Relaxed structures from a DFT study of interstitial Cr in GaAlSb2 (P-4m2)

They can include metastable forms and reference structures, such as a clean host or a free molecule. Learned potentials proposed many of the starting structures, and made any amorphous part.

A periodic cell (Al12CrGa12Sb24, atomic moments summing to 3.4 μB), relaxed in r2SCAN+rVV10:
49
Lattice="-4.3383 -8.6766 -6.1288 4.3383 -8.6766 6.1288 -8.6766 4.3383 6.1288" pbc="T T T"
Al -2.19 -10.886 -3.086
Al -6.529 -6.521 -3.078
Sb -6.556 -8.697 -1.551
Sb -2.173 -8.685 -1.631
Sb -2.198 -4.351 -1.553
Sb -2.196 -13.04 -1.542
Sb -6.541 -4.39 -1.491
Ga -4.408 -8.719 -0.058
Ga -0.026 -13.05 -0.016
Ga -8.723 -4.36 0.019
Ga -0.026 -4.373 -0.03
Ga -4.347 -4.341 -0.011
Ga -0.02 -0.044 0.026
Sb -0.027 -15.208 1.511
Sb -0.038 -10.881 1.516
Cr -2.409 -8.651 1.461
Sb -8.696 -6.538 1.517
Sb -4.39 -6.462 1.541
Sb -0.053 -6.527 1.529
Sb -8.69 -2.179 1.509
Sb -4.364 -2.185 1.505
Sb -0.029 -2.225 1.518
Sb -4.398 -10.939 1.563
Al -10.859 -2.161 3.027
Al -2.195 -2.187 3.045
Al -6.553 -10.874 3.098
Al -2.211 -10.942 3.091
Al 2.153 -10.856 3.05
Al -6.547 -6.522 3.082
Al 2.131 -6.542 3.075
Al -2.22 -6.421 3.11
Al -6.529 -2.186 3.056
Sb -2.168 -8.683 4.536
Sb -6.544 -13.042 4.614
Sb -6.526 -8.692 4.599
Sb 2.167 -8.706 4.603
Sb -6.516 -4.349 4.606
Sb -2.202 -4.301 4.649
Sb -6.521 -0.023 4.59
Ga -4.33 -8.705 6.096
Ga -0.001 -8.694 6.118
Ga -8.691 -4.363 6.085
Ga -0.008 -4.373 6.132
Ga -4.363 -0.033 6.14
Ga -4.37 -4.357 6.168
Sb -4.354 -6.542 7.639
Sb -0.026 -6.536 7.644
Sb -4.373 -2.191 7.666
Al -2.192 -6.522 9.193

A periodic cell (Al12CrGa12Sb24, atomic moments summing to 3.4 μB), relaxed in r2SCAN+rVV10:
49
Lattice="-4.3383 -8.6766 -6.1288 4.3383 -8.6766 6.1288 -8.6766 4.3383 6.1288" pbc="T T T"
Al -6.536 -6.509 -3.092
Al -2.231 -6.542 -3.067
Sb -2.183 -13.032 -1.581
Sb -6.494 -8.681 -1.557
Sb -2.187 -8.705 -1.552
Sb -2.178 -4.354 -1.567
Sb -6.536 -4.312 -1.573
Ga -4.33 -8.711 0
Ga -4.352 -4.337 -0.044
Ga -0.018 -0.022 -0.008
Ga -8.712 -4.386 0.052
Sb 0.064 -10.883 1.42
Sb -0.032 -15.205 1.494
Sb -4.336 -10.892 1.52
Sb -8.669 -6.565 1.496
Sb -4.35 -6.509 1.467
Sb 0.01 -6.507 1.455
Sb -4.35 -2.184 1.485
Sb -0.004 -2.197 1.481
Sb -8.728 -2.234 1.584
Al -2.065 -10.833 2.943
Al -6.54 -10.857 3.032
Al -10.853 -6.517 3.025
Al -6.492 -6.524 3.029
Al -2.164 -6.467 2.968
Al -6.509 -2.194 3.034
Al -2.173 -2.162 3.024
Sb -2.055 -8.647 4.437
Sb -6.493 -0.009 4.539
Sb -6.521 -13.02 4.597
Sb -6.5 -8.685 4.566
Sb 2.178 -8.69 4.563
Sb -6.505 -4.358 4.564
Sb -2.178 -4.335 4.554
Cr -4.138 -10.658 4.718
Ga -8.68 -8.73 6.069
Ga 0.013 -8.704 6.091
Ga -4.345 -4.351 6.077
Ga -0.008 -4.366 6.083
Ga -8.68 -4.344 6.079
Ga -8.658 -0.007 6.064
Ga -4.33 -0.032 6.079
Ga -4.26 -8.611 6.17
Sb -4.322 -6.465 7.646
Sb -0.004 -6.529 7.603
Sb -4.348 -2.195 7.601
Al -6.504 -6.524 9.167
Al -2.142 -6.502 9.169
Al -6.518 -2.187 9.151

A periodic cell (Al12CrGa12Sb24, charge +1, atomic moments summing to 3.9 μB), relaxed in r2SCAN+rVV10 with forces of up to 0.19 eV/Å left:
49
Lattice="-4.3383 -8.6766 -6.1288 4.3383 -8.6766 6.1288 -8.6766 4.3383 6.1288" pbc="T T T"
Al -6.537 -6.557 -3.066
Al -2.204 -10.865 -3.043
Al -2.219 -6.528 -3.039
Sb -2.198 -13.04 -1.525
Sb -6.515 -8.715 -1.523
Sb -2.183 -8.698 -1.518
Sb -6.505 -4.383 -1.529
Sb -2.185 -4.361 -1.517
Ga -0.038 -13.059 -0.004
Ga -4.35 -8.698 0.008
Ga -4.343 -4.362 0.017
Ga -0.021 -4.358 0.016
Ga -0.042 -0.018 0.024
Ga -8.723 -4.449 0.094
Sb -0.027 -15.204 1.531
Sb -4.332 -10.882 1.525
Sb 0.069 -10.867 1.467
Sb -4.351 -6.536 1.52
Sb -0.011 -6.527 1.527
Sb -4.344 -2.201 1.528
Sb -0.013 -2.191 1.524
Sb -8.69 -6.59 1.57
Sb -8.699 -2.187 1.575
Al -6.545 -10.854 3.041
Al -2.069 -10.889 2.979
Al 2.175 -10.874 3.085
Al -6.497 -6.504 3.077
Al -2.189 -6.528 3.054
Al 2.15 -6.529 3.073
Al -6.494 -2.174 3.077
Al -2.175 -2.203 3.07
Sb -6.54 -13.025 4.618
Sb -6.538 -8.685 4.605
Sb -2.171 -8.712 4.588
Sb 2.152 -8.698 4.599
Sb -2.175 -4.371 4.603
Sb -6.511 -4.34 4.606
Sb -6.531 -0.014 4.616
Cr -4.141 -10.935 4.723
Ga -0.006 -8.729 6.137
Ga -0.018 -4.39 6.14
Ga -8.682 -4.332 6.117
Ga -4.339 -4.35 6.12
Ga -4.349 -0.033 6.111
Ga -4.375 -8.627 6.181
Sb -0.012 -6.556 7.644
Sb -4.367 -2.189 7.641
Sb -4.326 -6.487 7.681
Al -2.149 -6.529 9.211

A periodic cell (Al12CrGa12Sb24, charge +1, atomic moments summing to 3.8 μB), relaxed in r2SCAN+rVV10 with forces of up to 0.10 eV/Å left:
49
Lattice="-4.3383 -8.6766 -6.1288 4.3383 -8.6766 6.1288 -8.6766 4.3383 6.1288" pbc="T T T"
Al -6.482 -6.543 -3.096
Sb -2.139 -13.053 -1.567
Sb -6.552 -8.731 -1.59
Sb -2.171 -8.712 -1.596
Sb -6.529 -4.381 -1.553
Sb -2.162 -4.375 -1.546
Ga -4.36 -8.847 -0.135
Ga -4.348 -4.381 -0.056
Ga -4.225 -13.054 0.043
Ga -8.683 -4.379 -0.014
Ga -0.121 -8.715 0.063
Sb -4.349 -6.635 1.403
Sb -4.348 -2.128 1.401
Sb 0.015 -15.222 1.486
Sb -4.345 -10.887 1.533
Sb 0.004 -10.911 1.508
Sb -8.656 -6.541 1.504
Sb -0.013 -6.519 1.514
Sb -8.653 -2.217 1.504
Sb -0.006 -2.224 1.493
Al -10.841 -6.556 3.021
Al -6.486 -6.533 3.048
Al -2.205 -6.511 3.034
Cr -4.351 -4.38 3.012
Al -10.836 -2.183 3.027
Al -6.482 -2.213 3.045
Al -2.191 -2.235 3.017
Al -6.529 -10.886 3.061
Al -2.159 -10.883 3.051
Sb -2.205 -8.691 4.55
Sb -6.511 -13.053 4.593
Sb -6.483 -8.704 4.576
Sb 2.199 -8.714 4.565
Sb -6.494 -0.043 4.577
Sb -6.593 -4.37 4.653
Sb -2.108 -4.368 4.654
Ga -0.005 -8.598 6.001
Ga -8.654 -8.721 6.092
Ga -4.334 -8.724 6.121
Ga -4.351 -4.38 6.136
Ga -8.664 -0.041 6.091
Ga -4.342 -0.025 6.115
Ga -8.673 4.292 6.123
Sb -4.335 -6.558 7.631
Sb -4.34 -2.195 7.623
Sb -0.004 -6.55 7.658
Al -6.502 -6.549 9.175
Al -2.182 -6.54 9.189
Al -6.505 -2.209 9.166

A periodic cell (Al12CrGa12Sb24, atomic moments summing to 3.2 μB), relaxed in r2SCAN+rVV10 with forces of up to 0.12 eV/Å left:
49
Lattice="-4.3383 -8.6766 -6.1288 4.3383 -8.6766 6.1288 -8.6766 4.3383 6.1288" pbc="T T T"
Al -2.241 -10.807 -3.115
Al -2.235 -6.484 -3.123
Al -6.594 -6.419 -3.067
Sb -2.241 -12.992 -1.6
Sb -6.582 -8.662 -1.565
Sb -2.223 -8.646 -1.582
Sb -2.237 -4.317 -1.587
Sb -6.545 -4.253 -1.543
Ga -0.067 -12.976 -0.085
Ga -4.389 -8.686 -0.065
Ga -0.067 -4.355 -0.064
Ga -0.069 -8.681 -0.021
Ga -8.689 -4.316 -0.013
Ga -4.376 -4.34 -0.037
Sb -0.077 -15.143 1.448
Sb -4.378 -10.855 1.446
Sb -4.422 -6.518 1.448
Sb -0.066 -2.159 1.438
Ga -2.263 -0.009 1.369
Sb -0.068 -10.849 1.488
Sb -8.747 -6.499 1.471
Sb -0.075 -6.501 1.478
Sb -8.733 -2.145 1.481
Sb -4.401 -2.269 1.581
Al -6.547 -10.828 2.975
Al -2.24 -10.786 3.022
Al -6.576 -6.506 3.011
Al -2.268 -6.518 2.995
Al -2.226 -2.261 3.103
Al -6.582 -2.204 3.062
Sb -6.426 -13.005 4.486
Sb -6.575 -8.682 4.531
Sb 2.175 -8.637 4.482
Sb -2.227 -8.628 4.558
Sb -6.591 -4.368 4.584
Sb -2.218 -4.409 4.604
Sb -6.563 -0.01 4.563
Ga -4.396 -8.687 6.03
Cr -0.041 -8.784 6.069
Ga -4.41 -4.362 6.097
Ga -0.04 -4.372 6.089
Ga -4.404 -0.002 6.101
Sb -4.395 -6.542 7.589
Sb -0.081 -6.528 7.605
Sb -4.39 -2.178 7.586
Al -6.546 -6.496 9.124
Al -2.233 -6.532 9.142
Al -6.553 -2.132 9.108
Ga -4.253 -4.307 12.065

A periodic cell (Al12CrGa12Sb24, atomic moments summing to 3.5 μB), relaxed in r2SCAN+rVV10:
49
Lattice="-4.3383 -8.6766 -6.1288 4.3383 -8.6766 6.1288 -8.6766 4.3383 6.1288" pbc="T T T"
Al -2.185 -10.848 -3.051
Al -6.508 -6.521 -3.074
Al -2.207 -6.547 -3.092
Sb -2.199 -4.349 -1.623
Sb -2.161 -13.027 -1.546
Sb -2.187 -8.684 -1.536
Sb -6.518 -8.644 -1.473
Sb -6.521 -4.353 -1.534
Ga -4.32 -8.678 0.02
Ga -0.036 -8.713 -0.021
Ga -8.689 -4.351 -0.001
Ga -4.339 -4.344 -0.037
Ga -8.68 -8.681 0.054
Sb -0.023 -15.205 1.487
Sb -4.345 -10.855 1.518
Sb -0.022 -10.866 1.497
Sb -0.015 -6.595 1.528
Sb -8.691 -6.499 1.537
Sb -4.328 -6.507 1.547
Cr -1.916 -4.364 1.456
Sb -8.698 -2.205 1.532
Sb -4.334 -2.175 1.533
Sb -0.003 -2.097 1.534
Al -6.512 -10.851 3.057
Al -2.175 -10.857 3.059
Al -2.158 -6.616 3.116
Al -6.516 -6.506 3.077
Al 2.151 -6.524 3.064
Al -6.524 -2.201 3.063
Al -2.149 -2.078 3.092
Sb -2.164 -4.343 4.542
Sb -6.51 -13.017 4.591
Sb -6.5 -8.685 4.589
Sb 2.15 -8.692 4.586
Sb -6.527 -4.347 4.611
Sb -6.444 -0.004 4.551
Sb -2.193 -8.734 4.66
Ga -8.594 -0.006 6.035
Ga -8.667 -8.692 6.121
Ga 0.01 -8.68 6.143
Ga -4.338 -4.35 6.105
Ga 0.007 -4.341 6.102
Ga -4.366 -8.7 6.169
Sb -4.347 -6.501 7.644
Sb -0.007 -6.505 7.644
Sb -4.352 -2.198 7.654
Al -6.53 -6.495 9.156
Al -2.178 -6.493 9.176
Ga -4.361 -4.336 12.217

A periodic cell (Al12CrGa12Sb24, charge +1, atomic moments summing to 3.8 μB), relaxed in r2SCAN+rVV10 with forces of up to 0.13 eV/Å left:
49
Lattice="-4.3383 -8.6766 -6.1288 4.3383 -8.6766 6.1288 -8.6766 4.3383 6.1288" pbc="T T T"
Al -2.199 -10.829 -3.071
Cr -4.384 -8.672 -3.137
Al -6.481 -6.516 -3.054
Al -2.188 -6.53 -3.086
Sb -2.212 -4.355 -1.56
Sb -2.204 -13.007 -1.549
Sb -2.12 -8.675 -1.468
Sb -6.491 -4.347 -1.522
Sb -6.581 -8.671 -1.438
Ga -4.334 -13.029 0.022
Ga -4.34 -8.683 0.038
Ga -8.665 -4.339 -0.012
Ga -4.339 -4.324 0.016
Sb -0.004 -15.084 1.43
Sb -0.004 -2.264 1.431
Sb -4.33 -10.862 1.529
Sb -8.685 -6.481 1.54
Sb -4.332 -6.495 1.519
Sb -8.681 -2.184 1.517
Sb -4.313 -2.162 1.533
Sb -0.001 -10.847 1.551
Sb -0.003 -6.512 1.555
Al -6.501 -2.182 3.047
Al -6.5 -10.854 3.069
Al -2.177 -10.845 3.087
Al -6.499 -6.512 3.059
Al -2.183 -6.506 3.087
Al -2.144 -2.153 3.079
Sb -6.503 -13.014 4.612
Sb -6.47 -8.68 4.585
Sb -2.164 -8.676 4.615
Sb 2.157 -8.684 4.608
Sb -6.482 -4.341 4.585
Sb -2.144 -4.327 4.605
Sb -6.508 0.001 4.56
Ga -8.674 -8.552 6.019
Ga -8.696 -0.127 6.025
Ga -4.327 -8.683 6.144
Ga -0.002 -8.679 6.143
Ga -4.319 -4.349 6.117
Ga -8.578 -4.339 6.186
Ga -4.457 0 6.219
Sb -4.322 -6.509 7.642
Sb 0.022 -6.518 7.665
Sb -4.333 -2.2 7.662
Al -6.481 -6.506 9.19
Al -2.16 -6.485 9.186
Al -6.493 -2.179 9.205
Ga -4.343 -4.335 12.243

A periodic cell (Al24CrGa24Sb48, charge +2, atomic moments summing to 3.3 μB), relaxed in r2SCAN+rVV10:
97
Lattice="8.6766 0 -12.2576 4.3383 13.0149 -6.1288 8.6766 4.3383 12.2576" pbc="T T T"
Al 10.844 10.874 -15.306
Sb 10.858 8.692 -13.792
Sb 10.825 13.029 -13.77
Sb 15.181 13.004 -13.808
Ga 8.684 8.693 -12.27
Ga 12.988 13.013 -12.264
Ga 12.998 8.666 -12.245
Sb 8.66 2.219 -10.735
Sb 8.688 6.529 -10.741
Sb 13.017 6.493 -10.729
Sb 13.03 10.842 -10.739
Sb 8.677 10.859 -10.736
Sb 17.345 15.187 -10.737
Al 10.847 6.523 -9.201
Al 6.509 10.822 -9.197
Al 10.85 10.823 -9.213
Al 15.189 10.845 -9.187
Al 15.184 15.179 -9.183
Al 10.818 2.275 -9.129
Sb 6.51 4.34 -7.652
Sb 6.518 8.658 -7.667
Sb 15.187 8.669 -7.653
Sb 6.514 13.019 -7.657
Sb 10.913 13.008 -7.692
Sb 10.846 4.4 -7.595
Sb 10.855 8.677 -7.646
Sb 15.192 13.013 -7.645
Ga 4.362 8.677 -6.152
Ga 8.781 12.976 -6.187
Ga 8.65 4.339 -6.106
Ga 13.038 4.349 -6.107
Ga 8.672 8.644 -6.149
Ga 13.023 8.68 -6.13
Ga 13.039 13.019 -6.101
Ga 17.357 13.012 -6.122
Sb 4.332 2.191 -4.607
Sb 8.688 2.162 -4.609
Sb 4.347 6.529 -4.606
Sb 8.679 6.507 -4.594
Sb 13.013 6.523 -4.598
Sb 8.698 10.809 -4.6
Sb 13.024 10.846 -4.603
Sb 17.35 10.848 -4.609
Sb 4.363 10.871 -4.609
Cr 6.503 13.025 -4.619
Sb 13.01 15.195 -4.599
Sb 17.361 15.184 -4.602
Al 6.505 2.177 -3.082
Al 6.504 6.477 -3.065
Al 10.847 6.504 -3.058
Al 15.188 6.532 -3.076
Al 15.189 10.85 -3.064
Al 19.521 10.869 -3.086
Al 15.184 15.186 -3.053
Al 6.533 10.733 -3.005
Al 10.872 10.837 -3.049
Al 10.845 15.161 -3.045
Sb 15.12 4.336 -1.564
Sb 6.506 4.319 -1.514
Sb 10.835 4.337 -1.521
Sb 2.16 4.362 -1.542
Sb 6.513 8.606 -1.472
Sb 10.85 8.671 -1.519
Sb 15.184 8.686 -1.524
Sb 10.87 13.002 -1.514
Sb 15.193 13.019 -1.522
Ga 17.252 4.386 -0.065
Ga 4.309 4.346 -0.022
Ga 8.67 4.342 0.009
Ga 12.984 4.34 0.024
Ga 8.702 8.679 0.021
Ga 13.019 8.674 -0.004
Ga 17.356 8.722 -0.026
Ga 8.698 13.024 -0.013
Ga 13.036 13.012 0.01
Sb 4.322 2.152 1.517
Sb 8.68 6.509 1.531
Sb 13.012 6.515 1.526
Sb 13.019 10.842 1.52
Sb 8.672 10.861 1.52
Sb 13.023 15.19 1.521
Al 15.19 10.828 3.043
Al 10.849 15.156 3.047
Al 6.511 6.501 3.061
Al 10.848 6.508 3.066
Al 15.164 6.508 3.074
Al 10.851 10.853 3.058
Sb 6.502 4.33 4.599
Sb 10.842 4.342 4.608
Sb 10.845 8.68 4.599
Sb 10.852 13.014 4.616
Ga 8.673 4.336 6.119
Ga 12.992 4.352 6.141
Ga 8.683 8.681 6.12
Ga 13.012 8.701 6.116
Sb 8.676 6.506 7.645
Al 10.841 6.537 9.183

A periodic cell (Al24CrGa24Sb48, atomic moments summing to 3.4 μB), relaxed in r2SCAN+rVV10:
97
Lattice="8.6766 0 -12.2576 4.3383 13.0149 -6.1288 8.6766 4.3383 12.2576" pbc="T T T"
Sb 10.844 8.679 -13.789
Sb 10.833 13.02 -13.782
Sb 15.179 13.02 -13.798
Ga 12.997 13.012 -12.272
Ga 12.993 8.674 -12.249
Sb 8.672 2.201 -10.733
Sb 8.68 6.519 -10.74
Sb 13.013 6.507 -10.733
Sb 8.676 10.847 -10.736
Sb 13.014 10.856 -10.738
Sb 17.35 15.187 -10.735
Al 10.842 2.259 -9.15
Al 10.844 6.519 -9.205
Al 10.843 10.829 -9.21
Al 15.182 10.85 -9.2
Sb 6.506 4.341 -7.659
Sb 6.498 8.665 -7.673
Sb 10.845 8.681 -7.65
Sb 15.184 8.683 -7.661
Sb 6.507 13.022 -7.695
Sb 10.898 13.02 -7.688
Sb 15.189 13.02 -7.655
Sb 10.843 4.393 -7.607
Ga 8.66 8.657 -6.16
Ga 8.752 13.013 -6.203
Ga 8.654 4.338 -6.118
Ga 13.034 4.342 -6.118
Ga 13.02 8.673 -6.139
Ga 13.035 13.014 -6.123
Ga 17.355 13.013 -6.135
Cr 6.473 13.017 -4.666
Sb 4.339 2.174 -4.615
Sb 8.678 2.168 -4.608
Sb 4.338 6.506 -4.611
Sb 8.676 6.518 -4.605
Sb 13.017 6.52 -4.6
Sb 4.332 10.831 -4.606
Sb 8.67 10.833 -4.61
Sb 13.009 10.846 -4.61
Sb 17.344 10.85 -4.613
Sb 13.016 15.194 -4.608
Sb 17.352 15.184 -4.606
Al 6.504 2.185 -3.083
Al 10.846 2.17 -3.067
Al 6.504 6.497 -3.08
Al 10.847 6.512 -3.068
Al 15.191 6.529 -3.079
Al 15.177 10.846 -3.075
Al 10.848 10.851 -3.063
Al 10.853 15.177 -3.067
Al 15.182 15.182 -3.068
Al 19.511 15.19 -3.058
Al 6.502 10.757 -3.019
Sb 15.125 4.343 -1.559
Sb 6.509 4.344 -1.527
Sb 10.843 4.345 -1.53
Sb 2.166 4.354 -1.542
Sb 6.504 8.629 -1.481
Sb 10.84 8.683 -1.526
Sb 15.183 8.686 -1.525
Sb 10.851 13.019 -1.528
Sb 15.181 13.016 -1.531
Ga 17.267 4.34 -0.071
Ga 8.678 4.338 -0.009
Ga 12.992 4.337 0.013
Ga 4.329 4.356 -0.031
Ga 8.689 8.671 0.015
Ga 13.014 8.68 -0.012
Ga 17.36 8.699 -0.026
Ga 8.69 13.013 -0.013
Ga 13.021 13.011 -0.011
Ga 17.351 13.014 -0.016
Ga 17.342 17.347 -0.003
Sb 4.336 2.193 1.516
Sb 8.683 6.504 1.529
Sb 13.016 6.521 1.519
Sb 8.673 10.856 1.523
Sb 13.008 10.852 1.516
Sb 13.013 15.189 1.512
Al 15.181 10.832 3.041
Al 10.849 15.163 3.048
Al 15.181 15.16 3.043
Al 6.51 6.508 3.057
Al 10.851 6.506 3.062
Al 15.173 6.501 3.066
Al 10.844 10.846 3.055
Sb 6.505 4.342 4.596
Sb 10.847 4.341 4.598
Sb 10.842 8.682 4.596
Sb 10.843 13.014 4.605
Ga 8.679 4.335 6.111
Ga 8.675 8.679 6.112
Ga 13.012 8.673 6.112
Ga 13.019 12.993 6.107
Sb 8.675 6.513 7.637
Al 10.844 6.533 9.165
Al 10.84 10.855 9.171

A periodic cell (Al24CrGa24Sb48, charge +1, atomic moments summing to 3.9 μB), relaxed in r2SCAN+rVV10:
97
Lattice="8.6766 0 -12.2576 4.3383 13.0149 -6.1288 8.6766 4.3383 12.2576" pbc="T T T"
Al 10.837 10.854 -15.31
Sb 10.849 8.678 -13.784
Sb 10.839 13.016 -13.775
Sb 15.184 13.016 -13.787
Ga 8.687 4.358 -12.272
Ga 8.68 8.675 -12.264
Ga 13.003 13.01 -12.259
Ga 13 8.671 -12.244
Sb 8.675 2.187 -10.733
Sb 8.679 6.511 -10.736
Sb 13.017 6.503 -10.728
Sb 8.678 10.841 -10.739
Sb 13.023 10.844 -10.736
Sb 17.35 15.183 -10.738
Al 6.5 2.164 -9.182
Al 10.846 6.526 -9.199
Al 10.847 10.831 -9.208
Al 15.188 10.847 -9.191
Al 15.185 15.183 -9.192
Al 10.851 2.251 -9.138
Sb 6.51 4.338 -7.654
Sb 6.507 8.668 -7.661
Sb 15.186 8.676 -7.657
Sb 6.504 13.017 -7.69
Sb 10.899 13.016 -7.689
Sb 15.192 13.016 -7.652
Sb 10.845 4.393 -7.611
Sb 10.852 8.683 -7.649
Ga 8.754 13.013 -6.194
Ga 4.341 4.34 -6.134
Ga 8.66 4.34 -6.114
Ga 13.035 4.344 -6.116
Ga 4.347 8.665 -6.14
Ga 8.672 8.66 -6.146
Ga 13.023 8.678 -6.132
Ga 13.036 13.017 -6.114
Ga 17.356 13.011 -6.125
Sb 4.34 2.171 -4.612
Sb 8.682 2.165 -4.611
Sb 4.339 6.507 -4.609
Sb 8.675 6.51 -4.601
Sb 13.015 6.516 -4.602
Sb 4.337 10.835 -4.602
Sb 8.679 10.83 -4.61
Sb 13.016 10.842 -4.607
Sb 17.354 10.843 -4.607
Cr 6.488 13.018 -4.65
Sb 13.016 15.188 -4.603
Sb 17.353 15.178 -4.602
Al 6.508 2.185 -3.08
Al 6.504 6.493 -3.071
Al 10.846 6.51 -3.063
Al 15.189 6.532 -3.074
Al 10.855 10.85 -3.057
Al 15.186 10.848 -3.066
Al 10.854 15.178 -3.057
Al 15.185 15.184 -3.06
Al 6.512 10.765 -3.008
Sb 15.125 4.339 -1.561
Sb 2.171 4.347 -1.532
Sb 6.514 4.335 -1.522
Sb 10.84 4.339 -1.527
Sb 6.509 8.624 -1.481
Sb 10.847 8.677 -1.524
Sb 15.185 8.684 -1.518
Sb 10.856 13.014 -1.522
Sb 15.188 13.014 -1.525
Ga 17.265 4.342 -0.063
Ga 8.679 4.338 0.003
Ga 12.991 4.337 0.019
Ga 4.336 4.356 -0.019
Ga 8.694 8.674 0.019
Ga 13.015 8.677 0.001
Ga 8.693 13.015 -0.004
Ga 13.026 13.01 0
Ga 17.347 17.351 0.005
Sb 4.342 2.184 1.517
Sb 8.682 6.501 1.529
Sb 13.017 6.51 1.526
Sb 13.014 10.844 1.522
Sb 8.677 10.851 1.523
Sb 13.017 15.181 1.515
Al 6.512 6.507 3.064
Al 10.85 6.509 3.07
Al 10.848 10.844 3.064
Al 15.184 10.838 3.056
Al 10.849 15.162 3.052
Al 15.184 15.162 3.051
Sb 6.512 4.337 4.603
Sb 10.85 4.339 4.605
Sb 10.849 8.678 4.607
Sb 10.847 13.009 4.61
Ga 8.682 4.337 6.124
Ga 8.679 8.678 6.123
Sb 8.678 6.509 7.644
Al 10.846 6.531 9.177
Al 10.846 10.855 9.185

A periodic cell (Al12CrGa12Sb24, charge +1, atomic moments summing to 3.9 μB), relaxed in r2SCAN+rVV10 with forces of up to 0.22 eV/Å left:
49
Lattice="-4.3383 -8.6766 -6.1288 4.3383 -8.6766 6.1288 -8.6766 4.3383 6.1288" pbc="T T T"
Al -6.486 -6.478 -3.081
Sb -2.154 -12.988 -1.565
Sb -6.468 -8.652 -1.563
Sb -2.139 -8.655 -1.575
Sb -6.463 -4.311 -1.553
Sb -2.137 -4.311 -1.576
Ga -4.319 -12.979 -0.006
Ga -8.622 -8.671 -0.02
Ga -4.308 -8.676 -0.037
Ga -8.622 -4.285 -0.017
Ga -4.293 -4.29 -0.041
Sb -4.225 -6.484 1.437
Sb -0.023 -2.156 1.429
Sb 0.032 -15.221 1.516
Sb -4.299 -10.816 1.501
Sb 0.037 -10.839 1.518
Sb -8.625 -6.481 1.488
Sb 0.049 -6.469 1.485
Sb -8.624 -2.131 1.501
Sb -4.303 -2.142 1.493
Al -6.464 -10.827 3.041
Al -10.906 -6.472 2.954
Al -6.347 -6.476 2.987
Al -2.108 -6.488 3.042
Al -10.791 -2.134 3.026
Al -6.462 -2.135 3.039
Al -2.145 -2.143 3.038
Al -2.146 -10.819 3.053
Cr -8.63 -6.642 4.423
Sb -6.451 -12.99 4.581
Sb -6.432 -8.654 4.582
Sb -2.123 -8.649 4.575
Sb 2.191 -8.644 4.56
Sb -6.441 -4.318 4.574
Sb -2.122 -4.313 4.559
Sb -6.446 0.029 4.576
Ga 0.037 -8.653 6.106
Ga -4.265 -8.633 6.129
Ga -8.636 -4.3 6.124
Ga -4.268 -4.324 6.118
Ga -8.638 0.008 6.055
Ga -8.636 -8.733 6.167
Sb -4.279 -6.474 7.638
Sb 0.046 -6.484 7.614
Sb -4.28 -2.153 7.624
Al -6.45 -2.149 9.148
Al -6.448 -6.475 9.164
Al -2.108 -6.477 9.173
Ga -4.306 -4.32 12.182

A periodic cell (Al12CrGa12Sb24, charge +2, net moment 4 μB), relaxed in HSE06:
49
Lattice="-4.3383 -8.6766 -6.1288 4.3383 -8.6766 6.1288 -8.6766 4.3383 6.1288" pbc="T T T"
Al -6.496 -6.581 -3.077
Al -2.159 -10.951 -2.938
Al -2.133 -6.45 -2.949
Sb -6.421 -4.369 -1.603
Sb -2.158 -13.114 -1.466
Sb -6.528 -8.689 -1.501
Sb -2.167 -8.699 -1.489
Sb -2.148 -4.283 -1.474
Ga -8.597 -4.379 -0.156
Ga -4.369 -8.698 0.017
Ga -4.33 -4.362 0.029
Sb 0.063 -15.225 1.535
Sb -4.326 -10.875 1.508
Sb 0.01 -10.874 1.522
Sb -8.727 -6.518 1.506
Sb -4.351 -6.53 1.521
Sb -0.015 -6.524 1.537
Cr -10.853 -4.358 1.486
Sb -8.707 -2.216 1.483
Sb -4.339 -2.187 1.523
Sb 0.035 -2.152 1.547
Al -6.51 -10.833 3.004
Al -2.166 -10.847 3.038
Al -6.523 -6.489 3.049
Al -2.189 -6.529 3.067
Al -6.515 -2.232 3.054
Al -2.182 -2.158 3.088
Sb -6.509 -13.034 4.499
Sb -6.522 -8.686 4.538
Sb -6.532 -0.037 4.549
Sb -2.178 -8.706 4.588
Sb 2.099 -8.703 4.555
Sb -6.502 -4.362 4.603
Sb -2.151 -4.355 4.573
Ga -8.621 -8.689 6.118
Ga -4.372 -8.685 6.068
Ga -0.035 -8.703 6.138
Ga -8.644 -4.354 6.141
Ga -4.316 -4.357 6.098
Ga -0.02 -4.364 6.136
Ga -8.629 -0.022 6.137
Ga -4.395 -0.042 6.094
Sb -4.326 -6.536 7.617
Sb 0.022 -6.535 7.639
Sb -4.352 -2.195 7.629
Al -2.161 -6.566 9.143
Al -6.483 -6.529 9.155
Al -6.507 -2.189 9.166
Ga -4.407 -4.355 12.124

A periodic cell (Al12CrGa12Sb24, charge +1, net moment 5 μB), relaxed in HSE06:
49
Lattice="-4.3383 -8.6766 -6.1288 4.3383 -8.6766 6.1288 -8.6766 4.3383 6.1288" pbc="T T T"
Al -6.516 -6.551 -3.073
Al -2.155 -10.943 -3.007
Al -2.157 -6.454 -3.009
Sb -6.45 -4.358 -1.581
Sb -2.169 -13.086 -1.498
Sb -6.513 -8.697 -1.532
Sb -2.161 -8.699 -1.534
Sb -2.161 -4.308 -1.5
Ga -8.595 -4.37 -0.082
Ga -4.35 -8.701 -0.008
Ga -4.333 -4.36 0.021
Sb 0.005 -15.195 1.523
Sb -4.333 -10.868 1.51
Sb 0.003 -10.862 1.512
Sb -8.672 -6.548 1.509
Sb -4.332 -6.536 1.514
Sb -0.002 -6.53 1.518
Cr -10.861 -4.358 1.47
Sb -8.673 -2.185 1.504
Sb -4.335 -2.188 1.522
Sb 0.003 -2.192 1.528
Al -6.508 -10.849 3.034
Al -2.167 -10.846 3.043
Al -6.498 -6.52 3.053
Al -2.168 -6.529 3.058
Al -6.504 -2.207 3.059
Al -2.175 -2.182 3.074
Sb -6.51 -13.037 4.546
Sb -6.513 -8.695 4.569
Sb -2.175 -8.696 4.587
Sb 2.112 -8.698 4.557
Sb -6.498 -4.364 4.585
Sb -2.166 -4.361 4.581
Sb -6.513 -0.035 4.575
Ga -8.652 -8.684 6.121
Ga -4.352 -8.689 6.096
Ga -0.026 -8.7 6.135
Ga 4.254 -8.694 6.053
Ga -8.65 -4.355 6.121
Ga -4.331 -4.365 6.111
Ga -0.02 -4.362 6.131
Ga -8.65 -0.028 6.13
Ga -4.355 -0.043 6.105
Sb -4.332 -6.534 7.632
Sb -0.001 -6.53 7.644
Sb -4.339 -2.2 7.634
Al -2.171 -6.554 9.173
Al -6.498 -6.529 9.161
Al -6.503 -2.187 9.165
